Compound; Space group; System; Functional; Remark; Result
vapor-phase SeBr(NH₂) splitting into neutral SeBr and NH₂ fragments; -; -; ωB97M-V//ωB97X-D3(BJ); not checked against measurements; bond dissociation energy at 0 K 2.51 eV
reactant complex of the gas-phase ligand exchange Ir(MeCp)(cod) + AlH3 → IrH(cod) + AlH2(MeCp); -; "singlet; cod: 1,5-cyclooctadiene"; PBE0-D3(BJ)//ωB97X-D3(BJ); not checked against measurements; H_rel (298 K, separated reactants as zero) -71.0 kJ/mol
gas-phase reaction GeCl3I → GeCl2I + Cl; -; -; ωB97M-V//PBE0-D3(BJ); -; "BDE_298 356.0 kJ/mol; ΔG_rxn at 298 K and 1 bar 311 kJ/mol; ΔG_rxn at 500 K and 1 bar 280 kJ/mol; ΔG_rxn at 700 K and 1 bar 250 kJ/mol"
AlCu; C2/m; Al antisite on the Cu site (Al_Cu), Cu site, Wyckoff position 4i, nearest neighbor Al at 2.49 Å, β = 125°; PBEsol + defect scattering theory; not checked against measurements; average residual resistivity per at.% over crystal directions, dilute limit 2.78 μΩ cm per at.%
bare MgO(100); -; -; r2SCAN+rVV10; a thin slab's edges, which may be those of its other face; "valence band edge position vs. vacuum -5.45 eV; energy of the bottom of the conduction band, with the vacuum level as zero -1.36 eV"
reaction Ru(Me-amd)2(CO)2* → Ru(Me-amd)(CO)2* + Me-amd* on Ru/Si-terminated CsCl-type RuSi(110); -; Me-amd: N,N'-dimethylacetamidinate; RPBE//rev-vdW-DF2; this method puts whole depositions too far uphill; reaction energy at infinite separation of the adsorbed species -1.39 eV
wurtzite gallium nitride; -; B–vacancy complex (B_Ga–V_Ga), M_tot = 1 μ_B at q = -2, M_tot = 0 μ_B at q = -3; HSE06 + one-dimensional multiphonon theory; "the carrier changes its orbital on the way; from an extrapolated curve; other routes probably dominate; such values missed their lab check badly, and real capture can be far faster"; "direct multiphonon hole capture cross-section at 300 K, charge state -3 1.3e-22 cm²; direct multiphonon hole capture cross-section at 150 K, charge state -3 4.4e-23 cm²; direct multiphonon hole capture cross-section at 450 K, charge state -3 8.4e-22 cm²; hole capture coefficient Cp at 300 K by direct multiphonon capture, initial charge state -3 1.3e-15 cm³/s; thermal activation energy of σp near 300 K, hole capture by the defect in charge state -3 0.09 eV"
gas-phase dissociation BMeEt⁻ → BEt + CH3⁻; -; -; ωB97M-V//ωB97X-D3(BJ); not checked against measurements; fragmentation energy at 0 K 3.29 eV